Within r²SCAN, an O atom (bonded to 1 In, 1 Ga and 1 Zn; 2.56 Å from the defect) at an O vacancy holding two H (charge 0; as two H on metals; the missing O was bonded to 2 In, 1 Ga and 1 Zn; nearest metals Ga at 1.7 Å, Zn at 2.1 Å, In at 2.5 Å, In at 2.8 Å and Ga at 2.9 Å) in low-density a-InGaZnO$_{4}$ model with ρ = 5.53 g·cm⁻³ (remark: not checked against measurements; a learned potential made the glass; with the core hole its sign may differ) is found to have an initial-state O 1s core-level binding energy shift relative to the O average in the defect-free film of -0.23 eV and a change in the atom's initial-state O 1s binding energy on introducing the defect of 0.02 eV.